{"formula": "KGdPo2", "sg": "P6_3/mmc, hexagonal", "xc": "r2SCAN", "formation energy per atom [eV/atom]": -1.37}
{"formula": "Ca3W2As6", "sg": "I4/mmm, tetragonal", "xc": "MS0", "remark": "doubtful: it includes the strain energy of another functional's geometry", "formation energy per atom [eV/atom]": -0.40}
{"formula": "Zr2AlO", "sg": "P6_3/mmc, hexagonal", "xc": "LDA", "remark": "doubtful: it includes the strain energy of another functional's geometry", "formation energy per atom [eV/atom]": -1.71}
{"formula": "ScAg5", "sg": "P4/mmm", "xc": "PBEsol", "formation energy per atom [eV/atom]": -0.11}
{"formula": "MnPtBr6", "sg": "R-3, rhombohedral", "xc": "r2SCAN", "remark": "not the ground state", "formation energy per atom [eV/atom]": -0.75}
{"formula": "HfZr2Se3Te3", "sg": "P31m, trigonal", "xc": "LDA", "formation energy per atom [eV/atom]": -1.10}
{"formula": "hexagonal sodium phosphide", "sg": "P6_3/mmc, hexagonal", "experiment": "formation enthalpy -32 kcal/mol (Na3As type)", "xc": "MACE-MPA-0 (machine-learned potential)", "formation energy per atom [eV/atom]": -0.35}
{"formula": "SrPbSeO6", "sg": "P312, trigonal", "xc": "PBEsol", "formation energy per atom [eV/atom]": -1.33}
{"formula": "SrZn2SiAs", "sg": "I4mm, tetragonal", "xc": "PET-OMAD-S (machine-learned potential)", "formation energy per atom [eV/atom]": -0.40}
{"formula": "MgScAlHfN4", "sg": "P2/m, monoclinic", "xc": "MS0", "formation energy per atom [eV/atom]": -1.52}
{"formula": "HfVSi2C4", "sg": "P3m1, trigonal", "xc": "SevenNet-0 (machine-learned potential)", "formation energy per atom [eV/atom]": -0.16}
{"formula": "Ca2SrO3", "sg": "P-3m1, trigonal", "xc": "PBEsol", "formation energy per atom [eV/atom]": -2.97}
{"formula": "PtAg5", "sg": "P-62m, hexagonal", "xc": "r2SCAN", "formation energy per atom [eV/atom]": -0.01}
{"formula": "HfTe2S", "sg": "P2_1/m, monoclinic", "xc": "rVV10", "formation energy per atom [eV/atom]": -0.78}
{"formula": "MgZn3S3Se", "sg": "R3m", "xc": "LDA", "remark": "doubtful: it includes the strain energy of another functional's geometry", "formation energy per atom [eV/atom]": -0.97}
{"formula": "MgAl2ZrO6", "sg": "P-3m1, trigonal", "xc": "LDA", "remark": "doubtful: it includes the strain energy of another functional's geometry", "formation energy per atom [eV/atom]": -3.26}